Compound; Space group; Method; Result
orthorhombic Hf5 Rh6 Sc1; Cmmm; r2SCAN; states at the Fermi level 0.84 per eV per atom
tetragonal Cu1 Mg2 Pd1; P4/mmm; r2SCAN; "shear modulus 34.5 GPa; Young's modulus 91.5 GPa; Poisson ratio 0.33; density 5.86 g/cm³; hydrostatic bulk modulus 88.2 GPa; universal anisotropy index 3.7"
tetragonal Ag1 In1 Sc2; P4/mmm; r2SCAN; "permittivity at 633 nm (ε1) 0.51; permittivity at 633 nm (ε2) 14"
monoclinic Au1 Rh2 Te4; C2/m; r2SCAN; "field gradient Vzz (Rh) 2.07 ×10²¹ V/m²; field gradient's asymmetry (Rh) 0.98"
monoclinic C10H6Cl6CuN2; C2/c; r2SCAN+rVV10; net magnetic moment 0.0 μB/atom
orthorhombic Co3 Fe3 Ge2; Pmmm; r2SCAN; formation energy -0.1 eV/atom
tetragonal Mn1 Rh9 Ta2; P4/mmm; r2SCAN; net magnetic moment 0.3 μB/atom
monoclinic Bi2 Ce1 S6 Tl3; C2/m; r2SCAN+rVV10; "field gradient Vzz (Bi) -1.25 ×10²¹ V/m²; field gradient's asymmetry (Bi) 0.49; quadrupole coupling size (Bi) 12.7 MHz; highest NQR line (Bi) 2.08 MHz"